Calculated properties

transition-state theory on HSE06-D3(BJ)//r2SCAN+rVV10 (no better than guessing on published processes) predicts that the initial uptake of (benzene)(1,3-cyclohexadiene)ruthenium with no inhibitor on amorphous Si3N4 with 4.3 NH2/nm² and 4.3 NH/nm² vs amorphous SiO2 with 4.1 OH/nm² (gas-phase precursor at a pressure of 10 Pa) (remark: r2SCAN+rVV10 missed its lab check on sticking probabilities; first steps on ideal surfaces, not a film's selectivity; one patch of a glass that a learned potential made; the limits are for a further step that takes 1 s or no time; the slab has a lower form; this approach missed its lab check on selectivity; uptake on Si3N4 may be too low; uptake on SiO2 may be too low) has a lower limit of the base-10 logarithm of the rate of uptake on Si3N4 relative to that on SiO2 at 150 °C of -17.8, a lower limit of the base-10 logarithm of the rate of uptake on Si3N4 relative to that on SiO2 at 250 °C of -17.1, a lower limit of the base-10 logarithm of the rate of uptake on Si3N4 relative to that on SiO2 at 350 °C of -15.8, an upper bound on log10(r_Si3N4/r_SiO2) at 150 °C of -11.4, an upper bound on log10(r_Si3N4/r_SiO2) at 250 °C of -6.4 and an upper bound on log10(r_Si3N4/r_SiO2) at 350 °C of -3.1.